- Co₅Cu₄Ge₂Sb in P3m1, No. 156: PET-OMat-S (machine-learned potential) elastic constant C44 29.63 GPa, Hill-averaged Poisson ratio 0.417, v_L (polycrystal) 4.418 km s⁻¹, polycrystalline transverse sound velocity 1.664 km s⁻¹, θ_D from the mean sound velocity 242.0 K